First-principles data

α-cristobalite SiO₂(101) surface with 2.4 OSi(CH3)3 and 2.4 OH groups per nm², surface C atom (bonded to 3 H, and to C of the adsorbate; 0.2 Å above the adsorbate-free surface's top heavy atom) beside reacted HCHO (turned into C2H5O (with CH3 from the slab, on Si)), at a coverage of 0.61/nm² by r2SCAN+rVV10 (remark: one of several forms of this termination; other products may be lower) => C-H bond distance 1.09 Å, C–C_ads bond length 1.51 Å